Si–Si bond scission by HF₂⁻ in water for the silicon model cluster SiH₂(OH)–SiH₃, 3 further explicit waters, etchant at 1 mol/L, associative path / PBE0-D3(BJ)/SMD//B3LYP-D4 (remark: this method missed its lab check) / overall free-energy barrier ΔG‡ (25 °C, largest climb from the reactants or any earlier minimum): 63.5 kJ mol⁻¹ / log10 of the reaction rate per bond in 1/s from the Eyring equation at 25 °C with 1 M etchant: 1.7